DFT results

AgCuPdSb (No. 216) / DFT-PBEsol / lowest optical phonon at the zone centre (negative if imaginary) 104.5 cm⁻¹
HfTe2 (P-3m1), +2% biaxial strain in the (0001) plane, other dimensions held / PBE+D3(BJ) / density of states within about 0.2 eV of the Fermi level 0.261 states/eV per atom / mean Fermi velocity 4.410 10⁵ m/s / energy relative to the unstrained cell 6.313 meV/atom / mean in-plane stress, positive in tension 1.681 GPa